Calculated properties

the MgWO4 (−111)–Co (0001) interface was studied in r2SCAN+rVV10 (remark: this method failed a lab check: a work of adhesion's change between two substrates), where its work of separation equals 1.04 J/m², its work of adhesion (at most twice the metal's surface energy) equals 1.04 J/m² and its contact angle equals 126 degrees.
D022 NbGa3 (101) with a hexagonal V2AlC (0001) overlayer was studied in r2SCAN+rVV10, where its work of separation equals 4.40 J/m², its shortest distance across equals 2.43 Å and its contact potential equals 0.33 eV.
Within r2SCAN+rVV10, defect chalcopyrite ZnAl2Se4 (001) with a L12 Ni3Si (100) overlayer (remark: this method failed a lab check: work of separation) is found to have a work of separation of 1.74 J/m².
Within r2SCAN+rVV10, hexagonal Nb2AlC (0001) with a fluorite-type NiSi2 (110) overlayer is found to have a work of separation of 4.43 J/m², a shortest distance across of 2.51 Å and a contact potential of -0.08 eV.
Within r2SCAN+rVV10, P-3m1 MgI2(0001) on I-43d Sc4C3(110) is found to have a work of separation of 0.43 J/m², a shortest distance across of 3.04 Å and an interface dipole of 0.23 eV.
the Nb-terminated NbB2 (0001)–Zn (0001) interface was studied in r2SCAN+rVV10, where its work of separation equals 3.53 J/m², its work of adhesion (at most twice the metal's surface energy) equals 1.15 J/m², its contact angle equals 0 degrees and its spacing equals 2.05 Å.
Within r2SCAN+rVV10, orthorhombic YSi (111) with a B2 PrMg (100) overlayer is found to have a work of separation of 1.63 J/m², a shortest distance across of 2.89 Å and a contact potential of -1.08 eV.
Within r2SCAN+rVV10, monoclinic AlGa3N4 (010) [wurtzite (11-20)] with a cubic LiZn (111) overlayer (remark: this method failed a lab check: work of separation) is found to have a work of separation of 1.56 J/m².
rhombohedral Bi2Te2S (0001) with an orthorhombic NiSi (111) overlayer was studied in r2SCAN+rVV10 (remark: this method failed a lab check: work of separation), where its work of separation equals 1.00 J/m².
Within r2SCAN+rVV10, rhombohedral LaAlO3 (11-20) with a cubic Cu3Au (110) overlayer (remark: this method failed a lab check: work of separation) is found to have a work of separation of 1.60 J/m².
P4/nmm BiOF(001) on F-43m TiNiSn(100) was studied in r2SCAN+rVV10, where its work of separation equals 1.12 J/m², its shortest distance across equals 1.96 Å and its interface dipole equals -0.01 eV.
Within r2SCAN+rVV10, Ruddlesden-Popper Ba2ZrS4 (001) with a cubic FeNi3 (100) overlayer (remark: this method failed a lab check: work of separation) is found to have a work of separation of 1.89 J/m².
Within r2SCAN+rVV10, chalcopyrite ZnSnSb2 (100) with a NaCl-type ThGe (100) overlayer (remark: this method failed a lab check: work of separation) is found to have a work of separation of 1.09 J/m².
the V-terminated SrVO3 (001)–Re (0001) interface was studied in r2SCAN+rVV10, where its work of separation equals 2.10 J/m², its work of adhesion (at most twice the metal's surface energy) equals 2.10 J/m², its contact angle equals 110 degrees and its spacing equals 2.10 Å.
the MgF2 (110)–Nb (110) interface was studied in r2SCAN+rVV10 (remark: this method failed a lab check: a work of adhesion's change between two substrates), where its work of separation equals 0.83 J/m², its work of adhesion (at most twice the metal's surface energy) equals 0.83 J/m² and its contact angle equals 132 degrees.
W(110) on W-ended W2B(001) (CuAl2 structure) was studied in r2SCAN+rVV10, where its work of separation equals 6.50 J/m², its work of adhesion (at most twice the metal's surface energy) equals 6.50 J/m², its contact angle equals 49 degrees and its spacing equals 2.26 Å.
Within r2SCAN+rVV10, F-43m ZnSe(111)A on R-3m Bi2Se3(0001) is found to have a work of separation of 0.38 J/m², a shortest distance across of 2.79 Å and an interface dipole of 0.37 eV.
C15 YPt2 (111) with a rhombohedral Ti8C5 (0001) overlayer was studied in r2SCAN+rVV10, where its work of separation equals 4.75 J/m², its shortest distance across equals 2.65 Å and its contact potential equals -0.23 eV.
Within r2SCAN+rVV10, cubic SrN2O6 (111) with a cubic NiAl (111) overlayer (remark: this method failed a lab check: work of separation) is found to have a work of separation of 1.10 J/m².
tetragonal Pb2ZrTiO6 (110) [perovskite (100)] with a monoclinic Al2O3 (100) overlayer was studied in r2SCAN+rVV10, where its work of separation equals 1.94 J/m², its shortest distance across equals 1.94 Å and its interface dipole equals 1.35 eV.
Within r2SCAN+rVV10, the Al-terminated Ti3AlC2 (0001)–Nb (110) interface is found to have a work of separation of 3.89 J/m², a work of adhesion (at most twice the metal's surface energy) of 3.89 J/m², a contact angle of 55 degrees and a spacing of 2.27 Å.
orthorhombic Gd3GaO6 (110) with a fcc Al (111) overlayer was studied in r2SCAN+rVV10 (remark: this method failed a lab check: work of separation), where its work of separation equals 1.07 J/m².
bilayer b-P was studied in r2SCAN+rVV10, where its work of separation equals 0.38 J/m², its shear stiffness equals 16.3 GPa/nm and its gap between the layers' outermost nuclei equals 3.240 Å.
hexagonal BaAgP (0001) with an orthorhombic GeSe (100) overlayer was studied in r2SCAN+rVV10, where its work of separation equals 0.60 J/m², its shortest distance across equals 3.46 Å and its interface dipole equals 2.15 eV.